Task: estimate the WC result for a film, in (110) orientation, of PdRh (approx. thickness: 8 Å, orientation: {100} (parent cubic basis), substitution: Pt for outermost Pd).
Answer: vacuum work function 5.35 eV

Task: estimate the MACE-MPA-0 (machine-learned potential) result for the neutral point defect V_Mg (site 2 of 6) in Mg6S3SeTe2 in Pmm2 (vs. pure elements, 24 atoms/cell).
Answer: E_form 4.35 eV